Q: What does DD-r2SCAN give for Ca on Zr's site next to N on O's site in monoclinic ZrO2 [P21/c] (in its lowest form at each charge) (remark: the supercell may bias an open shell's anisotropy; not checked against measurements)?
A: The change in formation energy per unit tensile biaxial strain in the (001) plane for charge state +1 with the Fermi level at the valence band maximum is -143 meV/% and the ∂E_form/∂ε for [100] uniaxial loading with free lateral relaxation, tensile strain positive, charge +1, Fermi energy at the VBM is -84 meV/%.

Q: What does DFT-HSE06 give for a pair made of carbon replacing oxygen and yttrium replacing hafnium (CO–YHf) in m-HfO2 (lowest-energy configuration for each charge state) (remark: the supercell may bias an open shell's anisotropy; not checked against measurements)?
A: The slope of the defect formation energy versus biaxial strain in the (001) plane (tensile positive) for charge state 0 is -251 meV/% and the strain derivative of the defect formation energy under uniaxial tension along [100], charge state 0 is -114 meV/%.

Task: estimate the DD-r2SCAN result for a pair made of lanthanum replacing aluminum and zirconium replacing aluminum (LaAl–ZrAl) in corundum (Al2O3) (lowest-energy configuration for each charge state) (remark: the supercell may bias an open shell's anisotropy; not checked against measurements).
Answer: slope of the defect formation energy versus biaxial strain in the (001) plane (tensile positive) for charge state 0 -1090 meV/% and strain derivative of the defect formation energy under uniaxial tension along [100], charge state 0 -385 meV/%

Q: What does DD-r2SCAN give for a pair made of tin replacing silicon and zirconium replacing silicon (SnSi–ZrSi) in alpha-quartz SiO2 [P3_221] (lowest-energy configuration for each charge state) (remark: the supercell may bias an open shell's anisotropy; not checked against measurements)?
A: The change in formation energy per unit tensile biaxial strain in the (001) plane for charge state +1 with the Fermi level at the valence band maximum is -68 meV/%, the dE_f/dε for uniaxial stress ∥ [100] (ε > 0 in tension, q = +1, EF = E_VBM, min. over orientations) is -59 meV/% and the max. dE_f/dε over orientations (uniaxial stress ∥ [100], tensile ε > 0, q = +1, EF = E_VBM) is 23 meV/%.

Q: What does DFT-r2SCAN give for Ta on Ge's site in rutile GeO2 [P42/mnm] (in its lowest form at each charge) (remark: the supercell may bias an open shell's anisotropy; not checked against measurements)?
A: The slope of the defect formation energy versus biaxial strain in the (001) plane (tensile positive) for charge state 0 is -83 meV/% and the strain derivative of the defect formation energy under uniaxial tension along [100], charge state 0 is -22 meV/%.

Task: estimate the DD-r2SCAN result for Co on Al's site in rhombohedral LaAlO3 [R-3c] (in its lowest form at each charge) (remark: rough, as the host's stress is far from linear; the supercell may bias an open shell's anisotropy; a doubtful electronic state; not checked against measurements).
Answer: change in formation energy per unit tensile biaxial strain in the (001) plane for charge state +1 with the Fermi level at the valence band maximum 9 meV/% and ∂E_form/∂ε for [100] uniaxial loading with free lateral relaxation, tensile strain positive, charge +1, Fermi energy at the VBM 2 meV/%

Q: What does DD-r2SCAN give for a pair made of nitrogen replacing oxygen and zirconium replacing scandium (NO–ZrSc) in cubic Sc2O3 (lowest-energy configuration for each charge state) (remark: the supercell may bias an open shell's anisotropy; not checked against measurements)?
A: The (dE_f/dε_∥)_min over orientations, (001) biaxial strain, tension positive, q = +1, EF = E_VBM is -73 meV/%, the (dE_f/dε_∥)_max over orientations, (001) biaxial strain, tension positive, q = +1, EF = E_VBM is -36 meV/%, the dE_f/dε for uniaxial stress ∥ [110] (ε > 0 in tension, q = +1, EF = E_VBM, min. over orientations) is -37 meV/% and the max. dE_f/dε over orientations (uniaxial stress ∥ [110], tensile ε > 0, q = +1, EF = E_VBM) is -13 meV/%.

Task: estimate the DFT-r2SCAN result for Sc on Hf's site next to Ta on Hf's site in HfZrO4 [Pc] (an ordered alloy, in its lowest form at each charge) (remark: the supercell may bias an open shell's anisotropy; not checked against measurements).
Answer: change in formation energy per unit tensile biaxial strain in the (001) plane for charge state +1 with the Fermi level at the valence band maximum 73 meV/% and ∂E_form/∂ε for [100] uniaxial loading with free lateral relaxation, tensile strain positive, charge +1, Fermi energy at the VBM 25 meV/%

Q: What does DFT-r2SCAN give for Ga on In's site next to Ga on In's site in bixbyite In2O3 [Ia-3] (in its lowest form at each charge) (remark: the supercell may bias an open shell's anisotropy; not checked against measurements)?
A: The (dE_f/dε_∥)_min over orientations, (001) biaxial strain, tension positive, q = +1, EF = E_VBM is 125 meV/%, the (dE_f/dε_∥)_max over orientations, (001) biaxial strain, tension positive, q = +1, EF = E_VBM is 197 meV/%, the dE_f/dε for uniaxial stress ∥ [110] (ε > 0 in tension, q = +1, EF = E_VBM, min. over orientations) is 38 meV/% and the max. dE_f/dε over orientations (uniaxial stress ∥ [110], tensile ε > 0, q = +1, EF = E_VBM) is 78 meV/%.

Task: estimate the DFT-r2SCAN result for a pair made of a fluorine vacancy and a fluorine vacancy (VF–VF) in CaF2 [Fm-3m] (lowest-energy configuration for each charge state) (remark: the supercell may bias an open shell's anisotropy; not checked against measurements).
Answer: (dE_f/dε_∥)_min over orientations, (001) biaxial strain, tension positive, q = -1, EF = E_VBM -78 meV/%, (dE_f/dε_∥)_max over orientations, (001) biaxial strain, tension positive, q = -1, EF = E_VBM -67 meV/%, dE_f/dε for uniaxial stress ∥ [110] (ε > 0 in tension, q = -1, EF = E_VBM, min. over orientations) -32 meV/% and max. dE_f/dε over orientations (uniaxial stress ∥ [110], tensile ε > 0, q = -1, EF = E_VBM) -9 meV/%

Q: What does DD-r2SCAN give for a pair made of calcium replacing gallium and hafnium replacing gallium (CaGa–HfGa) in beta-Ga2O3 (lowest-energy configuration for each charge state) (remark: the supercell may bias an open shell's anisotropy; not checked against measurements)?
A: The change in formation energy per unit tensile biaxial strain in the (001) plane for charge state +1 with the Fermi level at the valence band maximum is -367 meV/% and the ∂E_form/∂ε for [100] uniaxial loading with free lateral relaxation, tensile strain positive, charge +1, Fermi energy at the VBM is -81 meV/%.

Task: estimate the DD-r2SCAN result for C on N's site next to C on N's site in Si2N2O [Cmc21] (in its lowest form at each charge) (remark: the supercell may bias an open shell's anisotropy; not checked against measurements).
Answer: change in formation energy per unit tensile biaxial strain in the (001) plane for charge state -1 with the Fermi level at the valence band maximum -141 meV/% and ∂E_form/∂ε for [100] uniaxial loading with free lateral relaxation, tensile strain positive, charge -1, Fermi energy at the VBM -55 meV/%

Task: estimate the DD-r2SCAN result for a pair made of sodium replacing magnesium and sodium replacing magnesium (NaMg–NaMg) in periclase (MgO) (lowest-energy configuration for each charge state) (remark: the supercell may bias an open shell's anisotropy; not checked against measurements).
Answer: (dE_f/dε_∥)_min over orientations, (001) biaxial strain, tension positive, q = -1, EF = E_VBM -183 meV/%, (dE_f/dε_∥)_max over orientations, (001) biaxial strain, tension positive, q = -1, EF = E_VBM -160 meV/%, dE_f/dε for uniaxial stress ∥ [110] (ε > 0 in tension, q = -1, EF = E_VBM, min. over orientations) -96 meV/% and max. dE_f/dε over orientations (uniaxial stress ∥ [110], tensile ε > 0, q = -1, EF = E_VBM) -54 meV/%

Task: estimate the DFT-r2SCAN result for Cd on Sn's site in rutile SnO2 [P42/mnm] (in its lowest form at each charge) (remark: the supercell may bias an open shell's anisotropy; not checked against measurements).
Answer: change in formation energy per unit tensile biaxial strain in the (001) plane for charge state -1 with the Fermi level at the valence band maximum -102 meV/% and ∂E_form/∂ε for [100] uniaxial loading with free lateral relaxation, tensile strain positive, charge -1, Fermi energy at the VBM -20 meV/%

Q: What does DD-r2SCAN give for a pair made of nitrogen replacing oxygen and antisite silicon on the hafnium sublattice (NO–SiHf) in hafnon (HfSiO4) (lowest-energy configuration for each charge state) (remark: the supercell may bias an open shell's anisotropy; not checked against measurements)?
A: The slope of the defect formation energy versus biaxial strain in the (001) plane (tensile positive) for charge state 0 is 440 meV/%, the lowest slope of formation energy vs. tensile strain among defect orientations, uniaxial stress along [100], charge 0 is 180 meV/% and the maximum ∂E_form/∂ε over orientations, uniaxial tension along [100] with lateral relaxation, charge state 0 is 237 meV/%.